Compound  Symmetry  System  Theory  Mean distance from Be to 3 N neighbours (for the defect's Be) [Å]
wurtzite AlN  P63mc  Be on Al's site, charge 0, C3v symmetry  RPBE at r²SCAN's lattice  1.723
wurtzite gallium mononitride  #186  As dopant on a N site complexed with a Be interstitial defect, q = +2, point group Cs  RPBE at r²SCAN's lattice  1.725